DFT results

crystal	space group	theory	result
C$_{10}$H$_{14}$MnN$_{8}$O$_{2}$	P$\bar{1}$, #2	r2SCAN+rVV10	average Bader volume of Mn 9.8 Å³; average Bader volume of C 7.9 Å³; average Bader volume of O 16.4 Å³; average Bader volume of N 16.7 Å³; average Bader volume of H 6.1 Å³
Sc$_{2}$Ge$_{3}$	Immm, #71	r2SCAN	bulk modulus B$_{0}$ 88 GPa
Cs3PaCl8	I-42m	r2SCAN+rVV10	n-type DOS effective mass 20 m_e; N$_{c}$ at 300 K 2.2e+21 cm^-3; energy separation to the next conduction band 0.05 eV; m$_{h}$ 9.7 m_e; m$_{dh}$* 19 m_e; effective valence band density of states (300 K) 2e+21 cm^-3
NiCu$_{12}$Zn$_{3}$	P4/mmm, #123	r2SCAN	bulk modulus B$_{0}$ 156 GPa
Ba$_{3}$Ga$_{3}$Ge$_{2}$	Cmcm, #63	r2SCAN	average Bader volume of Ba 29.9 Å³; average Bader volume of Ga 28.2 Å³; average Bader volume of Ge 30.8 Å³
Mg$_{3}$Rh$_{2}$Ga$_{9}$	Immm, #71	r2SCAN	mean atoms-in-molecules (AIM) charge on Mg 1.60 e; mean atoms-in-molecules (AIM) charge on Rh -1.07 e; mean atoms-in-molecules (AIM) charge on Ga -0.30 e
Ca2ICl3	C2/m	r2SCAN+SOC	valence-band spin splitting Δ$_{v}$ 0.00 meV; linear-in-k valence-band spin-splitting parameter 0.00 eV Å; SOC-induced conduction-band spin splitting 0.00 meV; spin-splitting coefficient α for conduction electrons 0.00 eV Å
Cs$_{3}$Y$_{2}$ScS$_{6}$	C2/m, #12	r2SCAN+rVV10	E$_{hull}$ 10 meV per atom; E$_{coh}$ per atom 4.92 eV atom⁻¹; mass density 4.08 g/cm³
Ba$_{2}$Pd$_{3}$InGa$_{4}$	P$\bar{4}$m2, #115	r2SCAN	single-crystal elastic constant C11 93.0 GPa; single-crystal elastic constant C12 47.0 GPa; single-crystal elastic constant C13 63.7 GPa; single-crystal elastic constant C33 87.0 GPa; single-crystal elastic constant C44 28.7 GPa; single-crystal elastic constant C66 2.5 GPa
Ca$_{2}$Ag$_{3}$GaAl$_{4}$	P$\bar{4}$m2, #115	r2SCAN	Drude plasma frequency 5.66 eV; v$_{F}$,rms 7.97 ×10⁵ m/s; bulk resistivity × electron mean free path 12.5 ×10⁻¹⁶ Ω m²; minimum unscreened plasma frequency 4.81 eV; maximum Drude plasma frequency 6.04 eV; ρλ product along the best axis 10.8 ×10⁻¹⁶ Ω m²
LiBa$_{2}$Si$_{3}$	Fddd, #70	HSE06	theoretical E$_{g}$ 0.34 eV
CrMnFe	I4mm, #107	r2SCAN	imaginary part of the interband dielectric function at 0.5 eV 23; imaginary part of the interband dielectric function at 0.75 eV 21; imaginary part of the interband dielectric function at 1 eV 26; imaginary part of the interband dielectric function at 1.25 eV 34; imaginary part of the interband dielectric function at 1.5 eV 33; imaginary part of the interband dielectric function at 2 eV 24
C$_{18}$H$_{14}$Cl$_{4}$CuN$_{4}$O$_{10}$	P$\bar{1}$, #2	r2SCAN+rVV10	nearest-neighbour O–H distance 0.98 angstrom; nearest-neighbour N–H distance 1.03 angstrom; nearest-neighbour C–H distance 1.08 angstrom; nearest-neighbour C–O distance 1.24 angstrom; d$_{NN}$(C–C) 1.36 angstrom; nearest-neighbour C–Cl distance 1.73 angstrom
Mg2Rh5SiP2	P4/mbm	r2SCAN	imaginary part of the interband dielectric function at 3 eV 12; imaginary part of the interband dielectric function at 5 eV 8.7
NaAg2OsCl8	P2/m	r2SCAN+rVV10	mean atoms-in-molecules (AIM) charge on Na 0.88 e; mean atoms-in-molecules (AIM) charge on Ag 0.68 e; mean atoms-in-molecules (AIM) charge on Os 1.59 e; mean atoms-in-molecules (AIM) charge on Cl -0.48 e
Li$_{2}$Ti$_{2}$CoRhSn$_{2}$	P$\bar{4}$m2, #115	HSE06	theoretical direct band gap 1.65 eV; theoretical band gap with SOC 1.26 eV; theoretical min. direct gap (incl. SOC) 1.61 eV
NaTl$_{3}$In$_{2}$Cl$_{6}$	C2/m, #12	r2SCAN+rVV10	Tl 6s orbital occupancy per atom 1.9; thallium 6s band centre (filled states only, valence band top at zero) -4.26 eV; Tl 6p orbital occupancy per atom 0.8; In 5s orbital occupancy per atom 1.8; indium 5s band centre (filled states only, valence band top at zero) -2.38 eV; In 5p orbital occupancy per atom 0.9
BaNdMn2O5	P4/mmm	r2SCAN+U	spectral position of the reflectivity minimum 730 nm; R at the reflectance dip 6 %
Mg$_{6}$Ge$_{2}$Si	Immm, #71	r2SCAN	formation energy from the elements -0.30 eV atom⁻¹
La5PdAg2	Pbam	r2SCAN	width of the hyperbolic frequency range 0.00 eV; average imaginary part of the interband relative permittivity (800–2500 nm) 45
Mn$_{2}$N	P4$_{2}$/mnm, #136	r2SCAN	electronic density of states at the Fermi level N(E$_{F}$) 0.29 per eV per atom
Bi$_{3}$OsO$_{7}$	P2$_{1}$, #4	HSE06	theoretical E$_{g}$ 1.57 eV
Ba$_{2}$SrSeO$_{6}$	Fm$\bar{3}$m, #225	r2SCAN	shear modulus 60.0 GPa; Young modulus 154 GPa; Poisson's coefficient ν 0.28; mass density 6.07 g/cm³; incompressibility K 116 GPa; universal anisotropy index (5G_V/G$_{R}$ + K$_{V}$/K$_{R}$ − 6) 0.45
Na$_{2}$UPo$_{3}$	C2/m, #12	r2SCAN+rVV10	formation energy from the elements -0.86 eV atom⁻¹